{"compound": "tin oxide SnO", "space_group": "Pmn21, #31", "method": "GW (G₀W₀@PBE)", "theoretical band gap [eV]": 2.15, "experiment": "SnO (P4/nmm): band gap 0.7 eV"}